r²SCAN gives the (10-10) facet of Na2ThF6 (P321) (15.6 Å film) an ionization energy of 8.29 eV.

WC gives a two-dimensional (2D) nanosheet of Hf4ZrS8Te2 an ionization energy of 5.24 eV.

rVV10 predicts that a sheet of Mo3S2SeTe3 (Cm) (2 layers) (remark: doubtful) has an ionization energy of 5.44 eV.

LAK predicts that the (110) facet of cadmium monoxide (CdO) (Pm-3n) (8.8 Å film) has an ionization energy of 5.76 eV.

SCAN+rVV10 predicts that a (001) slab of MgZrN2 (about 11 Å thick ({11-20} on the underlying hexagonal axes), with Cd for the outermost Mg) has an ionization energy of 4.08 eV.

HSE06 gives the (010) facet of HfVO4 (P2/c) (10.2 Å film) an ionization energy of 7.02 eV.

SOGGA gives the (010) facet of wolframite-type gallium orthotantalate (11.2 Å film) an ionization energy of 7.39 eV.

HSE06+D3 gives a sheet of SbSeCl (C2/m) (4 layers) an ionization energy of 6.30 eV.

r²SCAN gives the (001) surface of NaInSi2O6 (C2/c) (5.1 Å film) an ionization energy of 6.18 eV.

TASK predicts that a two-dimensional (2D) nanosheet of Mo2SSeTe2 (remark: doubtful) has an ionization energy of 5.16 eV.

LDA predicts that the (100) surface of CaNiAsN (P4/nmm) (3.7 Å film) has an ionization energy of 3.23 eV.

LDA predicts that the (10-10) facet of tricalcium dinitride (Ca3N2) (R-3c) (3.5 Å film) has an ionization energy of 1.62 eV.

PBEsol predicts that the (010) facet of tellurium(IV) oxide (TeO2) (Ima2) (13.1 Å film) has an ionization energy of 6.66 eV.

HSE06 gives the (10-10) facet of BaMg2FeH8 (P-3m1) (3.9 Å film) an ionization energy of 5.00 eV.

rev-vdW-DF2 predicts that a sheet of In2Ga2S3Se (Cm) (2 layers) (remark: doubtful) has an ionization energy of 6.21 eV.

LDA predicts that the (100) facet of AgCd2AlSe4 (I-42m) (9.0 Å film) has an ionization energy of 5.82 eV.

PBEsol gives the (001) facet of layered perovskite distrontium titanate (18.8 Å film) an ionization energy of 4.07 eV.

HSE06 predicts that the (11-20) facet of KPtO6I (P312) (7.8 Å film) has an ionization energy of 7.12 eV.

PBEsol predicts that the (010) surface of BaAuSbTe3 (P21/m) (8.9 Å film) has an ionization energy of 4.41 eV.

LDA predicts that the (110) facet of Li2CaBr4 (C2/m) (8.1 Å film) has an ionization energy of 7.17 eV.

r²SCAN gives the (100) facet of Cd6SSe4Te (C2) (19.4 Å film) an ionization energy of 5.91 eV.

HSEsol predicts that the (110) facet of Mg2Nb2O7 (C2/m) (10.4 Å film) has an ionization energy of 8.31 eV.

r2SCAN+D4 gives the (010) facet of In2GaAl2As5 (Imm2) (4.1 Å film) an ionization energy of 5.45 eV.

r²SCAN predicts that a two-dimensional (2D) nanosheet of CoTeI has an ionization energy of 5.23 eV.